With PBEsol, we obtain for the band of the O-H stretch of OH bonded to Si (3 modes per cell) at the reacting site before the step O-H* + HfCl4 → O-HfCl3* + HCl on α-cristobalite SiO2(101) with 4.9 single silanols per nm² (1.6 nm² cell) a mean length of the stretching bonds of 0.979 Å.